[rev-vdW-DF2] CH2CCHCCH/Mo(110) adsorption system: ZPE change on adsorption = -0.02 eV, net Bader charge of the adsorbate = -1.96 e, work-function difference between the surface with and without the adsorbate, one adsorbate per 1.12 nm² = -0.49 eV, highest-frequency harmonic mode of the adsorbate = 3011 cm^-1
[rev-vdW-DF2] CF4 adsorbed on Ir(211): ZPE change on adsorption = 0.02 eV, net Bader charge of the adsorbate = -0.04 e, work-function difference between the surface with and without the adsorbate, one adsorbate per 1.09 nm² = -0.03 eV, highest-frequency harmonic mode of the adsorbate = 1183 cm^-1